First-principles data

clean (010)-oriented NiSi surface (Pnma convention, b shorter than a and c), surface Ni atom (bonded to H and 5 Si, and to Si of the adsorbate; 0.2 Å above the adsorbate-free surface's top heavy atom) beside intact adsorbed SiH3(NiPr2), coverage 0.89 × 10¹⁴ cm⁻² by RPBE ΔSCF on r2SCAN+rVV10 geometries (remark: its lab check passed, but had no case like this; the thin slab distorts; the surface is metastable, as it has a lower form; its calibration, in a metal, may not carry over) -> binding energy Eb of the nickel 2p3/2 level with respect to the Fermi energy after calibration to one experimental line 853.22 eV
bare NiAl(110), surface Ni atom (bonded to 6 Al and 4 Ni, and to Ti of the adsorbate; 0.1 Å below the adsorbate-free surface's top heavy atom) beside reacted TiI4 (split into I3Ti (on Ni) and I (on Al and Ni)), coverage 1.08 per nm² by RPBE ΔSCF on r2SCAN+rVV10 geometries (remark: its lab check passed, but had no case like this; other products may be lower) -> binding energy Eb of the nickel 2p3/2 level with respect to the Fermi energy after calibration to one experimental line 853.28 eV, ΔBE(Ni 2p3/2) vs. the substrate peak 0.41 eV